DFT results

| crystal | space group | case | theory | result |
|---|---|---|---|---|
| Pt2Mo(110) slab | Immm | top layer Pt2Mo, then Pt2Mo | DFT-r2SCAN | surface energy 2.1 J m-2 |
| TaAg3Te2Se2(001) slab | Cmm2 | top layer half a layer of Ag, then 2 Te, from the bulk band edges | r²SCAN+rVV10 | conduction band minimum below the vacuum level 3.0 eV |
| LiTlS | P4/nmm | Tl on Li's site, in the growth that favours it most | r²SCAN+rVV10 with HSE06 band edges | formation energy (charge +2, Fermi level at VBM) -0.64 eV; formation energy (charge +1, Fermi level at VBM) 0.64 eV; formation energy (charge 0, Fermi level at VBM) 1.49 eV; formation energy (charge -1, Fermi level at VBM) 3.44 eV; formation energy (charge -2, Fermi level at VBM) 5.24 eV |
| MgCa5Te6 | C2/m | H interstitial, Δμ at the growth limit of lowest defect ΔHf | r²SCAN+rVV10 with HSE06 band edges | defect formation energy at mid-gap 2.00 eV |